Computed values

Within r2SCAN, an O atom (bonded to 2 In and 1 Ga; 3.01 Å from the defect) at an O vacancy holding one H (charge +1; as H on metal; the missing O was bonded to 3 In; nearest metals In at 2.2 Å, In at 2.2 Å, In at 3.0 Å, Zn at 3.2 Å and In at 3.7 Å) in InGaZnO4 (amorphous, low density, 4.75 g/cm³) (remark: such values missed their lab check; a learned potential made the glass) is found to have a C_Q (e²qQ/h) of ¹⁷O of 4.97 MHz and a η_Q of 0.58.